[GGA-PBEsol] Br5CaClSbTl (P1): direction-averaged optical dielectric constant = 4.226, static refractive index n(0) averaged over directions = 2.056
[HSE] NbRu2 (Immm): density of states N(E) averaged over approximately E_F ± 0.2 eV = 0.937 states/eV per atom, average band velocity magnitude at E_F = 4.578 10⁵ m/s
[HSE] Ca3SeTe2 (Immm): calculated E_gap = 2.4 eV
[r²SCAN] Au2CsK2RbSb2 (Pm), -1.5% biaxial strain parallel to (001): E(ε) − E(0) = 0.683 meV/atom, average in-plane stress (σ_xx + σ_yy)/2 (tensile > 0) = -0.196 GPa
[GGA-PBEsol] MgZrIrIn (F-43m): volume = 18 A^3/atom
[rMGGAC] Mg4SeTe3 (I-42m), +1.6% biaxial strain in the (001) plane: calculated E_gap = 3.4 eV
[r²SCAN] Cs2NbO3F (I4mm), on the lattice of Rb2NbO3F: average nearest-neighbor distance = 2.209 Å, mean distance between the cesium site and the 9 closest atoms = 2.963 Å
[GGA-PBEsol] Al5As3PSb (R3m): C13 = 37.07 GPa, C33 = 137.5 GPa, C44 = 32.69 GPa, Poisson's ratio (Voigt–Reuss–Hill average) = 0.271, empirical Vickers hardness estimate = 5.690 GPa, polycrystalline P-wave velocity = 5.756 km s⁻¹
[GGA-PBEsol] TaTiSi4 (C2/m): formation energy = -0.5 eV/atom
[r²SCAN] Ca4ZnCuO6 (C2/m): mean distance between the calcium site and the 7 closest atoms = 2.461 Å
[r²SCAN] Ba2LaO6Ta (C2/m), -1% biaxial strain parallel to (001): E(ε) − E(0) = 1.837 meV/atom, average in-plane stress (σ_xx + σ_yy)/2 (tensile > 0) = -1.827 GPa
[GGA-PBEsol] AsBr3Zn3 (Pm) (remark: doubtful): total (electronic + ionic) dielectric constant = 9
[HSE] HfTi2Ag3 (P4/mmm): min. optical phonon freq. at Γ (imag. as negative) = 61.15 1/cm
[GGA-PBEsol] Br5IInRb2Sc (P1): volume = 36 A^3/atom
[HSE] GaO4ScZn (R3m), +1.5% biaxial strain parallel to (0001): calculated lowest direct bandgap = 4.246 eV
[PBEsol+D3(BJ)] BiO4Rb2Sb (C2): harmonic mean of the directional hole effective masses = 2.221 m_0
[r²SCAN] Ba3O8Sb2 (R-3m), +2.4% biaxial strain parallel to (0001): E(ε) − E(0) = 6.244 meV/atom, average in-plane stress (σ_xx + σ_yy)/2 (tensile > 0) = 2.281 GPa
[r²SCAN] B2 CoTi, +1% biaxial strain parallel to (110): volume = 13 A^3/atom
[PET-MAD-S 1.6 (machine-learned potential)] AuCa2Cu (Amm2) (remark: without LO-TO splitting): highest Γ-point phonon frequency = 194 1/cm
[SevenNet-0 (machine-learned potential)] Ag2CuLu3O6 (C2/m): volume = 15 A^3/atom
[r²SCAN-L] AgSbSn (Ima2) (remark: doubtful: the k-mesh, or the interpolation on it, may be too coarse): density of states N(E) averaged over approximately E_F ± 0.4 eV = 0.466 states/eV per atom
[MACE-MPA-0 (machine-learned potential)] AlGa2N4Sc (P-4m2), -3% (110) biaxial strain, out-of-plane dimension fixed: E(ε) − E(0) = 24.23 meV/atom, average in-plane stress (σ_xx + σ_yy)/2 (tensile > 0) = -11.64 GPa
[PET-MAD-S 1.6+D3(BJ) (machine-learned potential)] AsCa2I2Mg2P (P2/m): Debye characteristic temperature from elastic data = 284.6 K
[rVV10] Cu2O3Si (Cmc21), +0.8% biaxial strain parallel to (100): volume = 13 A^3/atom
[GAM] BaSrCdCl6 (Imm2): calculated lowest direct bandgap = 3.186 eV
[GGA-PBEsol] Ir5PTi (P4/mmm), constrained to the TiPt5P lattice: min. optical phonon freq. at Γ (imag. as negative) = 84.63 1/cm
[LDA] S7SeSn2Ta2 (P3m1), uniaxial [11-20] strain of -0.75%: calculated E_gap = 0.0 eV
[GFN1-xTB (tight binding)] AlAsGaIn2P3 (Cm), -0.5% biaxial strain parallel to (010): E(ε) − E(0) = 0.417 meV/atom, average in-plane stress (σ_xx + σ_yy)/2 (tensile > 0) = -0.572 GPa
[GGA-PBEsol] zinc blende MgSe: formation energy = -1.2 eV/atom [expt.: MgSe (phase not stated): formation enthalpy -272.9 kJ/mol]
[vdW-DF3-opt1] delta-HfN, uniaxial [111] strain of -0.8%: density of states N(E) averaged over approximately E_F ± 0.2 eV = 0.299 states/eV per atom, average band velocity magnitude at E_F = 10.94 10⁵ m/s, E(ε) − E(0) = 0.685 meV/atom, applied uniaxial stress (σ > 0 for tension) = -2.446 GPa
[SCAN+rVV10] CuHfIr (Cmcm): density of states N(E) averaged over approximately E_F ± 0.2 eV = 0.548 states/eV per atom
[WC] I4InNa (I-4) (remark: doubtful): harmonic mean of the directional hole effective masses = 1.356 m_0